First-principles data

compound	space group	system	theory	remark	result
Al2CuRu	Amm2, No. 38	-3% biaxial strain in the (001) plane, other dimensions held	PBEsol	-	electronic DOS in a window of about ±0.4 eV centered on the Fermi energy 0.328 states/eV per atom; mean in-plane stress (negative in compression) -13.24 GPa
PtSSe	P3m1, No. 156	-	optB88-vdW	-	electronic DOS in a window of about ±0.4 eV centered on the Fermi energy 0.204 states/eV per atom
W4K3S12	Im-3m, No. 229	at 8 GPa	r2SCAN	-	electronic DOS in a window of about ±0.4 eV centered on the Fermi energy 0.358 states/eV per atom
Ni2CoMn	Pmmm, No. 47	-0.5% uniaxial strain along [001]	PBEsol	-	electronic DOS in a window of about ±0.4 eV centered on the Fermi energy 1.275 states/eV per atom; maximum local spin moment 2.719 μB; energy difference ΔE with respect to the unstrained lattice 0.258 meV per atom; longitudinal stress in uniaxial tension (+) or compression (−) -1.485 GPa
Ru4LaP12	Im-3, No. 204	-1.5% biaxial strain in the (001) plane	PBE	-	electronic DOS in a window of about ±0.4 eV centered on the Fermi energy 0.176 states/eV per atom; energy difference ΔE with respect to the unstrained lattice 7.390 meV per atom; mean in-plane stress (negative in compression) -5.174 GPa
KLiTi4O8	F-43m	-	r2SCAN	-	electronic DOS in a window of about ±0.4 eV centered on the Fermi energy 0.360 states/eV per atom
NiAuSe2	Amm2, No. 38	at 3 GPa	PBEsol	-	electronic DOS in a window of about ±0.4 eV centered on the Fermi energy 0.698 states/eV per atom
NaNbOH3	P-1	-	PBE	-	electronic DOS in a window of about ±0.4 eV centered on the Fermi energy 0.167 states/eV per atom
TaNbTi2Al12	Pmmm	-	BLYP	-	electronic DOS in a window of about ±0.4 eV centered on the Fermi energy 0.315 states/eV per atom
Mn2Nb	P63/mmc, No. 194	-	r2SCAN	-	electronic DOS in a window of about ±0.4 eV centered on the Fermi energy 1.372 states/eV per atom
Ba2LaAu3O7	Pmmm	on the lattice of Ba2LaCu3O7	r2SCAN	-	electronic DOS in a window of about ±0.4 eV centered on the Fermi energy 0.097 states/eV per atom
Co2Pb9Ca	P6/mmm, No. 191	on the lattice of CaMg9Co2	PBE	-	electronic DOS in a window of about ±0.4 eV centered on the Fermi energy 0.706 states/eV per atom
rhombohedral antimony	R-3m, No. 166	-	PBEsol	-	electronic DOS in a window of about ±0.4 eV centered on the Fermi energy 0.163 states/eV per atom
ordered WGe0.25Si1.75	Pm, No. 6	+0.8% biaxial strain in the (001) plane	PBEsol	-	electronic DOS in a window of about ±0.4 eV centered on the Fermi energy 0.155 states/eV per atom
Zr2CN	P3m1, No. 156	-	LDA	-	electronic DOS in a window of about ±0.4 eV centered on the Fermi energy 0.251 states/eV per atom
ordered Nb0.25Ta0.75O2	P4/mmm, No. 123	-	PBE	doubtful	electronic DOS in a window of about ±0.4 eV centered on the Fermi energy 0.873 states/eV per atom
ReMoS2Te2	P3m1, No. 156	-	PBE	-	electronic DOS in a window of about ±0.4 eV centered on the Fermi energy 0.447 states/eV per atom
Ti2TaCo6Al3	Pmm2	+1.5% biaxial strain in the (001) plane	LDA	-	electronic DOS in a window of about ±0.4 eV centered on the Fermi energy 0.773 states/eV per atom; maximum local spin moment 0.001 μB
V2La2O9	C2/m, No. 12	at 10 GPa	r2SCAN	-	electronic DOS in a window of about ±0.4 eV centered on the Fermi energy 0.079 states/eV per atom
Pb3Zr3C4Ge2	P3m1, No. 156	-	r²SCAN+rVV10	-	electronic DOS in a window of about ±0.4 eV centered on the Fermi energy 0.358 states/eV per atom
TaHfSi2O8	C2/m, No. 12	-2.25% biaxial strain in the (100) plane	rVV10	doubtful	electronic DOS in a window of about ±0.4 eV centered on the Fermi energy 0.079 states/eV per atom
AlZrHfN3	P3m1, No. 156	on the lattice of HfZrCrN3	r2SCAN	-	electronic DOS in a window of about ±0.4 eV centered on the Fermi energy 0.182 states/eV per atom
palladium disulfide (PdS2)	Pbca, No. 61	-	PBE+D3(BJ)	-	electronic DOS in a window of about ±0.4 eV centered on the Fermi energy 0.212 states/eV per atom
Nb4TaVC2N4	Cm	-1% uniaxial strain along [100]	PBEsol	-	electronic DOS in a window of about ±0.4 eV centered on the Fermi energy 0.464 states/eV per atom; energy difference ΔE with respect to the unstrained lattice 1.670 meV per atom; longitudinal stress in uniaxial tension (+) or compression (−) -4.984 GPa
HfZrMoN3	P3m1	-	BLYP	-	electronic DOS in a window of about ±0.4 eV centered on the Fermi energy 0.515 states/eV per atom
Ge2Si5C5	P3m1, No. 156	at 2 GPa	GFN1-xTB (tight binding)	doubtful: it relaxed to a cell whose proportions differ from the given one's by over 8%	electronic DOS in a window of about ±0.4 eV centered on the Fermi energy 0.236 states/eV per atom
Ti5Nb2NiSi8	Pm	-	optB86b-vdW	-	electronic DOS in a window of about ±0.4 eV centered on the Fermi energy 0.482 states/eV per atom
ZnNi2O4	Fd-3m	-	LDA	doubtful: the average over energy may be far from the value at the Fermi level itself, and can even change the other way	electronic DOS in a window of about ±0.4 eV centered on the Fermi energy 0.591 states/eV per atom; spin polarisation in the vicinity of the Fermi level 67.18 %
ordered Zr0.125Hf0.875Si	Pmmm, No. 47	on the lattice of ZrTi7Si8	r2SCAN	-	electronic DOS in a window of about ±0.4 eV centered on the Fermi energy 0.364 states/eV per atom
AgHf2	Cmcm, No. 63	-	PBEsol	-	electronic DOS in a window of about ±0.4 eV centered on the Fermi energy 0.970 states/eV per atom; ΔE vs. I4/mmm order 183.7 meV per atom
WVO4	Pc, No. 7	-	PBE	-	electronic DOS in a window of about ±0.4 eV centered on the Fermi energy 0.363 states/eV per atom; spin polarisation in the vicinity of the Fermi level -1.39 %
Al8Mn4Lu	I4/mmm, No. 139	at 4 GPa	PBE	-	electronic DOS in a window of about ±0.4 eV centered on the Fermi energy 0.612 states/eV per atom